Calculated properties

Compound & Space group & Method & Colour parameter L* & Redness (a*) & CIELAB b* (+ yellow, − blue) & Chroma C* \\
\hline
Ru5Rh4 & I4/mmm & DFT (r2SCAN) & 91 & -1 & 1 & 1 \\
Pd$_6$YSi$_4$ & P$\bar{6}$m2, hexagonal & DFT (r2SCAN) & 73 & 1 & -4 & 4 \\
AlPtFe & Cmcm, orthorhombic & DFT (r2SCAN) & 79 & 3 & 9 & 9 \\
NiIr3Si2 & P-4m2 & DFT (r2SCAN) & 82 & -1 & 11 & 11 \\